{"compound": "beta-Ga2O3", "space_group": "C2/m, no. 12", "system": "Li on the Ga site, charge +1, spin 3/2, on the Ga site with 4 O at a mean 1.84 Å, about Cs symmetry, nucleus: Li with 4 O at 1.81 to 1.93 Å, part of the defect, 1.93 Å from the atom with the most spin", "method": "HSE06 hybrid DFT", "remark": "the ground state is unsure", "⁷Li principal hyperfine coupling constant of smallest magnitude [MHz]": -2.56, "⁷Li A-tensor eigenvalue with the second-largest absolute value [MHz]": -2.83, "⁷Li A-tensor eigenvalue with the largest absolute value [MHz]": -4.65}